Calculated properties

Sr(SH)2 (space group P-3m1); r²SCAN+rVV10; density of states effective mass for electrons: 1.5 m0; effective conduction band density of states (300 K): 4.5e+19 cm^-3; ΔE to next CB: 1.69 eV; effective mass of a hole (m*h): 1.3 m0; density of states effective mass of holes: 2.9 m0; valence band effective density of states Nv at 300 K: 1.2e+20 cm^-3
CsCa(NO2)3 (space group R3, #146); r2SCAN; density of states effective mass for electrons: 10 m0; effective conduction band density of states (300 K): 8.3e+20 cm^-3; ΔE to next CB: 0.02 eV; effective mass of a hole (m*h): 8.0 m0; density of states effective mass of holes: 12 m0; valence band effective density of states Nv at 300 K: 1.1e+21 cm^-3
(H3O)Ag(HSO4)2 (space group P21/c, #14); r²SCAN+rVV10; density of states effective mass for electrons: 0.56 m0; effective conduction band density of states (300 K): 1e+19 cm^-3; ΔE to next CB: 0.65 eV; effective mass of a hole (m*h): 18 m0; density of states effective mass of holes: 16 m0; valence band effective density of states Nv at 300 K: 1.6e+21 cm^-3
BaAs2Te4 (space group Fdd2); r²SCAN+rVV10; density of states effective mass for electrons: 1.3 m0; effective conduction band density of states (300 K): 3.6e+19 cm^-3; ΔE to next CB: 0.66 eV; effective mass of a hole (m*h): 0.86 m0; density of states effective mass of holes: 1.5 m0; valence band effective density of states Nv at 300 K: 4.5e+19 cm^-3
Na3PO3S (space group R3c, #161); r2SCAN; density of states effective mass for electrons: 0.43 m0; effective conduction band density of states (300 K): 7e+18 cm^-3; ΔE to next CB: 1.80 eV; effective mass of a hole (m*h): 5.8 m0; density of states effective mass of holes: 17 m0; valence band effective density of states Nv at 300 K: 1.7e+21 cm^-3
Sr3CdPdO6 (space group R-3c, #167); r2SCAN; density of states effective mass for electrons: 8.0 m0; effective conduction band density of states (300 K): 5.7e+20 cm^-3; ΔE to next CB: 0.00 eV; effective mass of a hole (m*h): 2.3 m0; density of states effective mass of holes: 5.0 m0; valence band effective density of states Nv at 300 K: 2.8e+20 cm^-3
Bi2CuUS6 (space group R3); r²SCAN+rVV10; density of states effective mass for electrons: 3.0 m0; effective conduction band density of states (300 K): 1.3e+20 cm^-3; energy separation to the next conduction band of the same spin: 0.14 eV; separation between the spin-up and spin-down conduction band minima: 0.43 eV; effective mass of a hole (m*h): 3.1 m0; density of states effective mass of holes: 7.2 m0
C14H13ClN2PdS (space group P-1, #2); r²SCAN+rVV10; density of states effective mass for electrons: 9.0 m0; effective conduction band density of states (300 K): 6.8e+20 cm^-3; ΔE to next CB: 0.10 eV; effective mass of a hole (m*h): 7.7 m0; density of states effective mass of holes: 7.2 m0; valence band effective density of states Nv at 300 K: 4.8e+20 cm^-3
C13H9CdNO4 (space group C2/c); r²SCAN+rVV10; density of states effective mass for electrons: 10 m0; effective conduction band density of states (300 K): 7.9e+20 cm^-3; ΔE to next CB: 0.00 eV; effective mass of a hole (m*h): 15 m0; density of states effective mass of holes: 10 m0; valence band effective density of states Nv at 300 K: 8e+20 cm^-3
PtAt2Br2 (space group Cmmm, #65); r²SCAN+rVV10; density of states effective mass for electrons: 0.82 m0; effective conduction band density of states (300 K): 1.9e+19 cm^-3; ΔE to next CB: 0.58 eV; effective mass of a hole (m*h): 1.8 m0; density of states effective mass of holes: 2.9 m0; valence band effective density of states Nv at 300 K: 1.2e+20 cm^-3
Ca4Bi2O9 (space group P-3c1); r2SCAN; density of states effective mass for electrons: 0.51 m0; effective conduction band density of states (300 K): 9.2e+18 cm^-3; ΔE to next CB: 0.41 eV; effective mass of a hole (m*h): 3.9 m0; density of states effective mass of holes: 7.4 m0; valence band effective density of states Nv at 300 K: 5e+20 cm^-3
Ca4Ti3O10 (space group I4/mmm, #139); r2SCAN; density of states effective mass for electrons: 1.5 m0; effective conduction band density of states (300 K): 4.4e+19 cm^-3; ΔE to next CB: 0.01 eV; effective mass of a hole (m*h): 2.2 m0; density of states effective mass of holes: 3.2 m0; valence band effective density of states Nv at 300 K: 1.4e+20 cm^-3
K3V2Cl7 (space group I4/mmm, #139); r²SCAN+U+rVV10; density of states effective mass for electrons: 3.2 m0; effective conduction band density of states (300 K): 1.5e+20 cm^-3; energy separation to the next conduction band of the same spin: 0.00 eV; effective mass of a hole (m*h): 8.6 m0; density of states effective mass of holes: 16 m0; valence band effective density of states Nv at 300 K: 1.6e+21 cm^-3
PbMn2SnO8 (space group Cmmm); r²SCAN+U; density of states effective mass for electrons: 0.40 m0; effective conduction band density of states (300 K): 6.4e+18 cm^-3; energy separation to the next conduction band of the same spin: 0.60 eV; effective mass of a hole (m*h): 1.9 m0; density of states effective mass of holes: 1.8 m0; valence band effective density of states Nv at 300 K: 6.3e+19 cm^-3
SrAg2RuCl8 (space group P-1, #2); r²SCAN+rVV10; density of states effective mass for electrons: 7.5 m0; effective conduction band density of states (300 K): 5.2e+20 cm^-3; energy separation to the next conduction band of the same spin: 0.11 eV; effective mass of a hole (m*h): 8.5 m0; density of states effective mass of holes: 9.1 m0; valence band effective density of states Nv at 300 K: 6.9e+20 cm^-3
Li3TeSe3Cl (space group R3m, #160); r²SCAN+rVV10; density of states effective mass for electrons: 0.71 m0; effective conduction band density of states (300 K): 1.5e+19 cm^-3; ΔE to next CB: 0.80 eV; effective mass of a hole (m*h): 1.2 m0; density of states effective mass of holes: 1.2 m0; valence band effective density of states Nv at 300 K: 3.3e+19 cm^-3
Na2SrPbF6 (space group R3, #146); r2SCAN; density of states effective mass for electrons: 0.93 m0; effective conduction band density of states (300 K): 2.3e+19 cm^-3; ΔE to next CB: 1.59 eV; effective mass of a hole (m*h): 7.7 m0; density of states effective mass of holes: 17 m0; valence band effective density of states Nv at 300 K: 1.7e+21 cm^-3
Sr6La4Zn3Ru2O20 (space group P1, #1); r2SCAN; density of states effective mass for electrons: 6.9 m0; effective conduction band density of states (300 K): 4.6e+20 cm^-3; energy separation to the next conduction band of the same spin: 0.01 eV; effective mass of a hole (m*h): 1.4 m0; density of states effective mass of holes: 2.7 m0; valence band effective density of states Nv at 300 K: 1.1e+20 cm^-3
LiAcO(TeO3) (space group P21/m, #11); r2SCAN; density of states effective mass for electrons: 9.0 m0; effective conduction band density of states (300 K): 6.8e+20 cm^-3; ΔE to next CB: 0.30 eV; effective mass of a hole (m*h): 1.6 m0; density of states effective mass of holes: 7.4 m0; valence band effective density of states Nv at 300 K: 5e+20 cm^-3
Fr4RbBr5 (space group Immm, #71); r²SCAN+rVV10; density of states effective mass for electrons: 0.34 m0; effective conduction band density of states (300 K): 5e+18 cm^-3; ΔE to next CB: 1.00 eV; effective mass of a hole (m*h): 5.1 m0; density of states effective mass of holes: 16 m0; valence band effective density of states Nv at 300 K: 1.6e+21 cm^-3
marcasite FeS2 (space group Pnnm); r2SCAN; density of states effective mass for electrons: 4.1 m0; effective conduction band density of states (300 K): 2.1e+20 cm^-3; ΔE to next CB: 0.00 eV; effective mass of a hole (m*h): 1.1 m0; density of states effective mass of holes: 2.0 m0; valence band effective density of states Nv at 300 K: 6.9e+19 cm^-3
MgMn3TiO8 (space group Cm, #8); r²SCAN+U; density of states effective mass for electrons: 3.5 m0; effective conduction band density of states (300 K): 1.7e+20 cm^-3; energy separation to the next conduction band of the same spin: 0.15 eV; effective mass of a hole (m*h): 7.0 m0; density of states effective mass of holes: 11 m0; valence band effective density of states Nv at 300 K: 9.1e+20 cm^-3
K2NaIrO6 (space group Fm-3m, #225); r2SCAN; density of states effective mass for electrons: 2.8 m0; effective conduction band density of states (300 K): 1.2e+20 cm^-3; ΔE to next CB: 0.55 eV; effective mass of a hole (m*h): 3.7 m0; density of states effective mass of holes: 12 m0; valence band effective density of states Nv at 300 K: 1.1e+21 cm^-3
CuAs2O6 (space group C2/m); r2SCAN; density of states effective mass for electrons: 6.2 m0; effective conduction band density of states (300 K): 3.9e+20 cm^-3; energy separation to the next conduction band of the same spin: 2.40 eV; effective mass of a hole (m*h): 2.5 m0; density of states effective mass of holes: 5.7 m0; valence band effective density of states Nv at 300 K: 3.4e+20 cm^-3